Simulation summary

When V_O in a-In-Ga-Zn-O (In:Ga:Zn = 1:3:6) (model 1 (154 atoms/cell), Fermi level at E<sub>C</sub>, reservoir ½O<sub>2</sub>) is calculated with HSE06 (relaxed in HSE06) (remark: a learned potential made the glass; not checked against measurements), the site-minimum formation energy, charge +2 is 2.88 eV and the site-minimum formation energy, charge 0 is 2.52 eV. When *BHN(C(CH<sub>3</sub>)(NCH<sub>3</sub>))(CH<sub>3</sub>) → *BN(C(CH<sub>3</sub>)(NCH<sub>3</sub>))(CH<sub>3</sub>) + *H over Rh(111) is calculated with harmonic transition-state theory on rev-vdW-DF2 (remark: this method missed its lab check on barriers), the log10(k<sub>1</sub>/s⁻¹), forward step, T = 200 °C is 12.7, the log10(k<sub>1</sub>/s⁻¹), forward step, T = 300 °C is 12.9, the log10(k<sub>1</sub>/s⁻¹), forward step, T = 400 °C is 13.0 and the log₁₀(k_−1/s⁻¹), reverse step, per site with θ = 1 for each reacting adsorbate, T = 300 °C is 7.9. We ran PBEsol on interstitial H next to interstitial H in 2H-WSe2 (P63/mmc) (2H polytype, at the measured lattice, charge 0, Ci but nearly C2h symmetry, local vibrational mode: the highest of 5, mainly a stretch of H-H) and found that its ω<sub>harm</sub> is 3844 cm⁻¹. We ran transition-state theory with Eckart tunneling on PBE0-D3(BJ)//ωB97X-D3(BJ) on the gas-phase oxidative addition Rh(CH2CHCH2)(CO)2 + HI → RhH(CH2CHCH2)I(CO)2 (remark: the same calculation in ωB97M-V missed its lab check on rates; part of the path wasn't followed, so the barrier may be higher; overstated, as the saddle lies below the reactants; may be far slower at low pressure) and found that its common logarithm of the high-pressure limiting rate coefficient in cm³ molecule⁻¹ s⁻¹ at 100 °C is -12.7, its common logarithm of the high-pressure limiting rate coefficient in cm³ molecule⁻¹ s⁻¹ at 200 °C is -12.9, its common logarithm of the high-pressure limiting rate coefficient in cm³ molecule⁻¹ s⁻¹ at 300 °C is -13.0 and its common logarithm of the high-pressure limiting rate coefficient in cm³ molecule⁻¹ s⁻¹ at 400 °C is -13.1. When a Zn atom (bonded to 4 O; 3.80 Å from the defect) at an O vacancy (charge +2; the missing O was bonded to 1 In and 3 Zn; nearest metals In at 2.1 Å, Zn at 2.3 Å, Zn at 2.5 Å, Zn at 2.8 Å and Ga at 3.4 Å) in amorphous InGaZnO_x (In/Ga/Zn molar ratio 1/1/2) is calculated with LAK on r²SCAN geometries (remark: such values missed their lab check; a learned potential made the glass), the ⁶⁷Zn NQCC (C_Q) is 21.0 MHz. We ran r²SCAN+rVV10 on the reaction Si-C + H2O → Si-OH + H-C of one molecule with one Si-C bond in amorphous SiBCN (hydrogen content 8 at.%, cell composition Si<sub>28</sub>B<sub>24</sub>N<sub>54</sub>C<sub>8</sub>H<sub>10</sub>) (one typical bond, r(Si–C) = 2.01 Å, CN(attacked Si) = 2 N + 2 C, CN(leaving C) = 4 Si, θ at C = 91°, 115°, 117° relative to the bond) (remark: barely checked against measurements; the glass is a bond-switching model; this glass's gap and easiest reactions may be those of defects; probably about 0.2 eV too low, to judge by coupled cluster on molecules) and found that its ΔE‡ (relative to the separated gas molecule and glass) is 3.88 eV and its activation energy E<sub>a</sub> from the lowest-energy pre-reaction state at the bond is 0.09 eV. We ran HSE06 on r²SCAN geometries on an O atom (bonded to 3 In and 1 Zn; 3.87 Å from the defect) at interstitial H (charge -1; as H on metal; nearest metals Zn at 1.7 Å, In at 1.8 Å, Zn at 2.8 Å, In at 2.8 Å and Ga at 2.9 Å) in amorphous InGaZnO4 (remark: such values missed their lab check; a learned potential made the glass; usually not the lowest form at this charge) and found that its ¹⁷O C_Q is 3.63 MHz. When tetrakis(dimethylamido)titanium adsorbed on a full inhibitor layer of acetic acid (bound by AcOH + OH* → C2H3O2* + H2O; 3.4 per nm²), less one molecule per cell, on non-crystalline SiO<sub>2</sub> with 4.1 surface OH groups per square nanometer (1.45 nm² supercell) is calculated with rev-vdW-DF2//r²SCAN+rVV10 (remark: not checked against measurements; one patch of a glass that a learned potential made; the slab has a lower form), the non-dissociative adsorption energy (negative if bound) is -0.71 eV. When AlH(CH<sub>2</sub>CHCH<sub>2</sub>) on Al/Rh-terminated RhAl(110) is calculated with r²SCAN+rVV10//rev-vdW-DF2 (remark: the same calculation in rev-vdW-DF2 missed its lab check), the formation energy with Al(s), CH<sub>4</sub>(g) and H<sub>2</sub>(g) as reference states is 1.33 eV. When the Ti-Ti pair (Ti on Ru's site) in Ru (P6<sub>3</sub>/mmc) (supercell of 96 sites, pair distance 2.81 Å, ideal sites 2.65 Å apart, 4 shared host neighbours) is calculated with RPBE on rescaled r²SCAN geometries (remark: the same calculation in r2SCAN missed its lab check on indium's pairs in Cu and Ag), the binding energy (positive for attraction) is -0.246 eV. When cleavage on the (0001) plane of Co (P6<sub>3</sub>/mmc) (cut across the 1.98 Å interlayer gap) is calculated with RPBE on rescaled PBEsol geometries (remark: not checked against measurements), the ideal work of separation to form two surfaces relaxed with (1×1) periodicity is 3.78 J/m², the rigid W<sub>sep</sub> (both faces together, unrelaxed) is 3.86 J/m² and the ideal cleavage strength (rigid separation, estimated at the opening where the PBEsol stress peaks) is 28.7 GPa. When the Rb–Cd pair (neutral atoms, isolated) (lowest electronic state found, head-on collision, vs. center-of-mass energy) is calculated with scalar-relativistic MP2 (remark: not checked against measurements), the classical turning point at 1000 eV is 0.678 Å and the classical turning point at 3000 eV is 0.4772 Å. When a C atom (bonded to 3 H and O) of intact adsorbed SiMe3(OMe) on hydroxylated monoclinic HfO2(-111), with 2.3 terminal OH and 2.3 bridging OH per nm² (coverage 0.76 per nm²) is calculated with r²SCAN on r²SCAN+rVV10 geometries (remark: at best metastable, as a reacted form is lower), the Bader atomic charge q(C) in the electronic ground state is 0.47 e, the q<sub>Bader</sub>(C) with the core hole (hole charge included) is -0.61 e and the adsorbate's uptake of Bader electrons in response to core ionisation (overstates the charge transfer) is 0.12. We ran r²SCAN on r²SCAN+rVV10 geometries on a C atom (bonded to 3 H and C; one of 4 alike) of intact adsorbed SiH3(NiPr2) on adsorbate-free Cu (111) facet (coverage = 1.14/nm2) (remark: at best metastable, as a reacted form is lower; the hole is probably overscreened in this small cell) and found that its q<sub>Bader</sub>(C) with the core hole (hole charge included) is -1.11 e and its adsorbate's uptake of Bader electrons in response to core ionisation (overstates the charge transfer) is 0.45. We ran LAK + Boltzmann transport with a constant mean free path on CaPtSi (P2<sub>1</sub>3) (geometry optimized at the r²SCAN level) (remark: the same calculation in r2SCAN missed its lab check) and found that its effective carrier density derived from the magnitude of the averaged Hall coefficient at 295 K is 0.661 ×10²² cm⁻³ and its Hall mobility per nm of mean free path at 295 K is 2.50 cm²/(V s). When a surface Si atom (bonded to H and 2 Si, and to Zn of the adsorbate; 0.1 Å above the adsorbate-free surface's top heavy atom) beside reacted ZnMe2 (split into CH3Zn (on Si) and CH3 (on Si)) on silicon (100) surface in the 2×1 reconstruction with one hydrogen atom bonded to each dimer atom (coverage = 0.85/nm2) is calculated with r²SCAN ΔSCF on r²SCAN+rVV10 geometries (remark: its lab check passed, but had no case like this; other products may be lower), the Si 2p3/2 XPS peak position on a binding-energy scale zeroed at the adsorbate-free surface's vacuum level and calibrated with one measured line is 103.82 eV, the Si 2p3/2 core-level shift with respect to the substrate line is -0.02 eV, the Si 2p3/2 core-level shift excluding final-state screening, relative to the same line of the substrate is -0.30 eV and the final-state component of the Si 2p3/2 CLS (referenced to the substrate line) is 0.28 eV.